First-principles data

r2SCAN predicts that θ-CuAl2(001)/WC-type TaN(0001) coincidence interface with Al and N terminations respectively, Mn on an Al site (substitution at the most compressed Al site, coverage one solute per 1.08 nm², 3 and 15 surface cells matched, relative rotation 15°, TaN strained 0.1% and -3.7%) (remark: not checked against measurements; an idealized interface, with no sites tried inside the TaN) has a solute segregation energy, referenced to a substitutional site in bulk CuAl2 (negative values favour segregation) of 0.56 eV. r2SCAN+rVV10 gives Co substituting for Al at the coincidence interface of Al-terminated θ-CuAl2(001) with two sheets of graphene (solute on the most open Al site, 1.08 nm² per solute atom, 3:20 surface-cell match, 15° rotation, graphene strain 3.5% and -0.4%) (remark: not checked against measurements; an idealized interface, with no sites tried inside the graphene) a solute segregation energy, referenced to a substitutional site in bulk CuAl2 (negative values favour segregation) of -0.09 eV.